First-principles data

Calculations on Cs<sub>4</sub>U(SCN)<sub>8</sub> (P4/n, no. 85) with r2SCAN+rVV10 yield a vibrational contribution to the free energy at 50 K of 79 meV atom⁻¹, a vibrational contribution to the free energy at 100 K of 73 meV atom⁻¹, a vibrational contribution to the free energy at 200 K of 53 meV atom⁻¹, a vibrational contribution to the free energy at 298 K of 24 meV atom⁻¹, a vibrational contribution to the free energy at 600 K of -99 meV atom⁻¹ and a vibrational contribution to the free energy at 1000 K of -314 meV atom⁻¹.

With r2SCAN+rVV10, we obtain for Ba2MgAs2 (Cmc21) a vibrational contribution to the free energy at 50 K of 23 meV atom⁻¹, a vibrational contribution to the free energy at 100 K of 17 meV atom⁻¹, a vibrational contribution to the free energy at 200 K of -8 meV atom⁻¹, a vibrational contribution to the free energy at 298 K of -44 meV atom⁻¹, a vibrational contribution to the free energy at 600 K of -200 meV atom⁻¹ and a vibrational contribution to the free energy at 1000 K of -466 meV atom⁻¹.

Calculations on NiAsSe (P2<sub>1</sub>3, no. 198) with r2SCAN meta-GGA yield a vibrational contribution to the free energy at 50 K of 33 meV atom⁻¹, a vibrational contribution to the free energy at 100 K of 30 meV atom⁻¹, a vibrational contribution to the free energy at 200 K of 14 meV atom⁻¹, a vibrational contribution to the free energy at 298 K of -13 meV atom⁻¹, a vibrational contribution to the free energy at 600 K of -138 meV atom⁻¹ and a vibrational contribution to the free energy at 1000 K of -364 meV atom⁻¹.

With r2SCAN meta-GGA, we obtain for D03 Ta<sub>3</sub>W a vibrational contribution to the free energy at 50 K of 24 meV atom⁻¹, a vibrational contribution to the free energy at 100 K of 20 meV atom⁻¹, a vibrational contribution to the free energy at 200 K of -3 meV atom⁻¹, a vibrational contribution to the free energy at 298 K of -37 meV atom⁻¹, a vibrational contribution to the free energy at 600 K of -184 meV atom⁻¹ and a vibrational contribution to the free energy at 1000 K of -440 meV atom⁻¹.

Calculations on K2Zn2Be2Si3O11 (Imma) with r2SCAN meta-GGA yield a vibrational contribution to the free energy at 50 K of 86 meV atom⁻¹, a vibrational contribution to the free energy at 100 K of 84 meV atom⁻¹, a vibrational contribution to the free energy at 200 K of 76 meV atom⁻¹, a vibrational contribution to the free energy at 298 K of 61 meV atom⁻¹, a vibrational contribution to the free energy at 600 K of -16 meV atom⁻¹ and a vibrational contribution to the free energy at 1000 K of -171 meV atom⁻¹.

Calculations on SrZrTeO<sub>6</sub> (P-31c, no. 163) with r2SCAN meta-GGA yield a vibrational contribution to the free energy at 50 K of 67 meV atom⁻¹, a vibrational contribution to the free energy at 100 K of 66 meV atom⁻¹, a vibrational contribution to the free energy at 200 K of 56 meV atom⁻¹, a vibrational contribution to the free energy at 298 K of 38 meV atom⁻¹, a vibrational contribution to the free energy at 600 K of -50 meV atom⁻¹ and a vibrational contribution to the free energy at 1000 K of -222 meV atom⁻¹.

With r2SCAN+U, we obtain for SrCeI<sub>4</sub> (C2/c, no. 15) a vibrational contribution to the free energy at 50 K of 12 meV atom⁻¹, a vibrational contribution to the free energy at 100 K of 3 meV atom⁻¹, a vibrational contribution to the free energy at 200 K of -33 meV atom⁻¹, a vibrational contribution to the free energy at 298 K of -80 meV atom⁻¹, a vibrational contribution to the free energy at 600 K of -271 meV atom⁻¹ and a vibrational contribution to the free energy at 1000 K of -584 meV atom⁻¹.

Calculations on scandium arsenate (Cmcm, no. 63) with r2SCAN meta-GGA yield a vibrational contribution to the free energy at 50 K of 76 meV atom⁻¹, a vibrational contribution to the free energy at 100 K of 75 meV atom⁻¹, a vibrational contribution to the free energy at 200 K of 67 meV atom⁻¹, a vibrational contribution to the free energy at 298 K of 53 meV atom⁻¹, a vibrational contribution to the free energy at 600 K of -26 meV atom⁻¹ and a vibrational contribution to the free energy at 1000 K of -185 meV atom⁻¹.

Calculations on CaNb<sub>3</sub>O<sub>6</sub> (Immm, no. 71) with r2SCAN meta-GGA yield a vibrational contribution to the free energy at 50 K of 65 meV atom⁻¹, a vibrational contribution to the free energy at 100 K of 64 meV atom⁻¹, a vibrational contribution to the free energy at 200 K of 56 meV atom⁻¹, a vibrational contribution to the free energy at 298 K of 41 meV atom⁻¹, a vibrational contribution to the free energy at 600 K of -42 meV atom⁻¹ and a vibrational contribution to the free energy at 1000 K of -207 meV atom⁻¹.

Calculations on AgInGa<sub>4</sub>Te<sub>8</sub> (C2, no. 5) with r2SCAN+rVV10 yield a vibrational contribution to the free energy at 50 K of 21 meV atom⁻¹, a vibrational contribution to the free energy at 100 K of 14 meV atom⁻¹, a vibrational contribution to the free energy at 200 K of -14 meV atom⁻¹, a vibrational contribution to the free energy at 298 K of -54 meV atom⁻¹, a vibrational contribution to the free energy at 600 K of -219 meV atom⁻¹ and a vibrational contribution to the free energy at 1000 K of -498 meV atom⁻¹.

Calculations on NbFeAs (Pnma, no. 62) with r2SCAN meta-GGA yield a vibrational contribution to the free energy at 50 K of 34 meV atom⁻¹, a vibrational contribution to the free energy at 100 K of 31 meV atom⁻¹, a vibrational contribution to the free energy at 200 K of 14 meV atom⁻¹, a vibrational contribution to the free energy at 298 K of -13 meV atom⁻¹, a vibrational contribution to the free energy at 600 K of -139 meV atom⁻¹ and a vibrational contribution to the free energy at 1000 K of -366 meV atom⁻¹.

Calculations on TaVO4 (C2/m) with r2SCAN+U yield a vibrational contribution to the free energy at 50 K of 71 meV atom⁻¹, a vibrational contribution to the free energy at 100 K of 70 meV atom⁻¹, a vibrational contribution to the free energy at 200 K of 63 meV atom⁻¹, a vibrational contribution to the free energy at 298 K of 48 meV atom⁻¹, a vibrational contribution to the free energy at 600 K of -33 meV atom⁻¹ and a vibrational contribution to the free energy at 1000 K of -195 meV atom⁻¹.